formula & space group & case & method & calculated band gap Eg [eV] & experiment \\
\hline
Mg2Pb2SnS5 & R3m & +1.2% uniaxial strain along [0001] & vdW-DF-C09 & 0.30 & - \\
intermetallic Sc₃RuAg₂ & P4/mmm, no. 123 & uniaxially strained by +2% along [001], zero transverse strain & HSE & 0.00 & - \\
MgAg2Cu & I4/mmm & +2.4% biaxial strain in the (110) plane, other dimensions held & GGA-PBEsol & 0.00 & - \\
MgNbN₂ (magnesium niobium nitride) & R-3m, no. 166 & - & PBEsol+DMFT & 0.00 & - \\
Zr₃SSeTe₄ & P3m1, no. 156 & +2% biaxial strain parallel to (0001) & EV93 & 0.00 & - \\
Al4P3Sb & Amm2 & - & GGA-PBEsol & 0.30 & - \\
B₃P₂Sb & P3m1, no. 156 & +0.75% biaxial strain parallel to (0001) & revTPSS & 0.16 & - \\
MgSc₂SnO₆ (magnesium scandium tin oxide) & R3, no. 146 & under 8 GPa & r²SCAN & 4.84 & - \\
AgZnVO₄ (silver zinc vanadium oxide) & I-4, no. 82 & - & HISS & 4.81 & - \\
NaGeSb & R3m, no. 160 & - & MS2 & 0.34 & - \\
baddeleyite TiO₂ & - & -1.5% biaxial strain parallel to (001) & WC & 2.21 & unstrained TiO2 (anatase, I41/amd): band gap 3.2 eV (bulk) \\
InGa5BAs7 & R3m & -1.5% uniaxial strain along [0001] & vdW-DF2 & 0.00 & - \\
intermetallic IrCu₂Ga & P4/mmm, no. 123 & - & HSE & 0.00 & - \\
1T-SiTe₂ & - & +1% [11-20] uniaxial strain & HSE06+D3(BJ) & 0.00 & - \\
Cu₂CdSiS₂Se₂ & Fmm2, no. 42 & under 2 GPa & evGW0@r2SCAN & 1.54 & - \\
Pd₃In₂Ge (palladium indium germanide) & P6/mmm, no. 191 & - & DFT-LDA & 0.00 & - \\
LaTeF & R-3m, no. 166 & - & CAM-B3LYP & 4.36 & - \\
NaLaGeO₄ & P4/nmm, no. 129 & with the lattice vectors of NaLaHfO₄ & TASK & 2.15 & - \\
CdGaAsS & R3m, no. 160 & -2% biaxial strain parallel to (0001) & evGW0@PBEsol & 1.43 & - \\
KInMo2O8 & P-3m1 & - & HSE & 5.82 & - \\
Ta₂NbSi₂ (tantalum niobium silicide) & P4/mbm, no. 127 & - & HISS & 0.00 & - \\
MoSi2-type Cr₂Al & - & -1% [100] uniaxial strain & HSE12 & 0.00 & - \\
CsAcF₄ (cesium actinium fluoride) & P4/mmm, no. 123 & +2% [001] uniaxial strain & HSEsol & 7.88 & - \\
InGaTe₂ (indium gallium telluride) & P3m1, no. 156 & +2.4% biaxial strain parallel to (0001) & r2SCAN+D3(BJ) & 0.18 & - \\